Calculated properties

With SOGGA, we obtain for Rh incorporated on the Co sublattice (site 1 of 3) in monoclinic TiRu2IrCo4 [C2/m] (1 out of 16) (remark: doubtful: it includes the strain energy of another functional's geometry) a substitution energy of -0.2 eV.